Computed values

Formula; Symmetry; System; Functional; Remark; Electron affinity [eV]
WSSe; -; N substituting for S in a sheet, 1 in 12; HSE06 hybrid DFT; -; 5.02
ZrHf₂S₆; R-3; two-dimensional structure, 1L; PBE+D3(BJ); -; 5.21
MoWSeTe₃; P2₁/m; two-dimensional structure, 1L; rev-vdW-DF2; doubtful; 3.70
hexagonal diamond Si; P63/mmc; (11-20) surface, 9.5 Å film, hydrogen-capped; DFT-LDA; -; 3.66
Sc₂Se₃(010) surface; Pnma; 3.8 Å thick layer; r2SCAN meta-GGA; -; 4.10
In₂SeS; R3m; two-dimensional structure, thickness of 4 layers; HSE06@PBE; doubtful; 4.32
clinopyroxene MgGeO3; C2/c; (001) surface, 10.3 Å film; HSE06@PBE; -; 4.12
2H-SiC(11-20) surface; -; d_slab = 4.6 Å, hydrogen termination; DFT-LDA; -; 2.12
alpha-cristobalite-like CO₂(001) surface; -; 7.0 Å thick layer; PBE+D4; -; 3.74
VTaO₅(010) surface; P2₁/m; 3.7 Å thick layer; r2SCAN meta-GGA; -; 4.94
ZrO₂; -; (101)-oriented film, about 15 Å thick, with sulfur in place of the outermost oxygen; r²SCAN+D3(BJ); -; 4.84
In₃PAsSb(010) surface; Cm; 4.4 Å thick layer; DFT-LDA; -; 3.81
PbSn4Te5; I4/mmm; (110) surface, 9.7 Å film; HSE06 hybrid DFT; -; 3.72
NiPS₃; -; two-dimensional structure; r2SCAN meta-GGA; not the ground state; 4.93
YLaO₃(10-10) surface; R32; 6.9 Å thick layer; r²SCAN+D3(BJ)-ATM; -; 1.34
BiSc₂O₄Br(101) surface; P4/mmm; 3.6 Å thick layer; r2SCAN meta-GGA; -; 3.27